First-principles data

Crystal & Case & Method & Remark & Result \\
\hline
a-In–Ga–Zn–O with cation ratio In:Ga:Zn = 3:1:2 & O atom (bonded to 2 In and 1 Zn; to 3 In without the defect; 3.84 Å from the defect) at interstitial H (charge +1; as a hydroxyl; nearest metals Zn at 2.3 Å, Zn at 2.4 Å, In at 2.6 Å, In at 2.6 Å and In at 2.8 Å) & r²SCAN & such values missed their lab check; a learned potential made the glass & C_Q (e²qQ/h) of ¹⁷O 4.42 MHz; quadrupolar asymmetry parameter ηQ 0.75 \\
(101)-oriented α-cristobalite SiO2 with 4.9 single surface silanol groups per square nanometer & etch step (*CH2)2(*O)SiF + HCl(g) → (*CH2)2SiClF + *OH (HCl breaking the Si-O back bond; CH2 in place of two of the site's O neighbours), cell area 1.63 nm² & r2SCAN+rVV10 & - & r(Si–Cl) (newly formed bond, product) 2.09 Å; r(O–H) (newly formed bond, product) 0.97 Å \\
InGaZnO4 (R3m) with Ti on 25% of the Ga sites (3.1×10²¹ cm⁻³) & crystal with Ga and Zn in separate layers, periodic array of neutral dopants, at the undoped r2SCAN lattice, no spin-orbit coupling & TASK on r2SCAN geometries & the same calculation in HSE06 missed its lab check; dopant states pin the Fermi level, so the carrier count is an estimate & calculated doping-induced band gap change between the host-like band edges 0.261 eV \\
hydrogenated amorphous silicon carbon nitride (SiCN:H) with 39 at.% H (model composition Si36N22C28H54) & reaction Si-N + H2S → Si-SH + H-N of one molecule with one Si-N bond, single site chosen for a low-energy product: bond length 1.79 Å, Si under attack bound to 4 N, departing N bound to 3 Si with angles of 112° and 127° to that bond & PBE0-D3(BJ) on r2SCAN+rVV10 geometries & barely checked against measurements; the glass is a bond-switching model; probably about 0.2 eV too low, to judge by coupled cluster on molecules & barrier height ΔE‡ relative to the infinitely separated molecule and glass 3.83 eV; barrier to reaction from the molecule's energetically most favourable state beside the bond 4.28 eV \\